Calculated properties

solid C20H44Cl2N4Si2 (SMILES CC(C)(C)N1CCN(C(C)(C)C)[Si]1(Cl)[Si]1(Cl)N(C(C)(C)C)CCN1C(C)(C)C), molecular crystal, sp. gr. P21/c, Z(primitive) = 4 by rev-vdW-DF2 → average silicon–chlorine bond length 2.136 Å, average silicon–nitrogen bond length 1.730 Å, mean Si-Si bond length 2.419 Å, shortest intermolecular hydrogen–hydrogen contact distance 2.00 Å, nearest Cl–H distance between neighboring molecules 2.70 Å, nearest C–H distance between neighboring molecules 2.78 Å